With HSE06 on r2SCAN geometries, we obtain for an O atom (bonded to 1 In, 2 Ga and 1 Zn; 2.87 Å from the defect) at an O vacancy holding one H (charge +1; as H on metal; the missing O was bonded to 1 In and 2 Zn; nearest metals Zn at 1.8 Å, In at 2.2 Å, Zn at 2.9 Å, Ga at 3.1 Å and Ga at 3.2 Å) in amorphous InGaZnO4 of low density (5.24 g/cm³) (remark: such values missed their lab check; a learned potential made the glass) a C_Q(¹⁷O) of -2.84 MHz.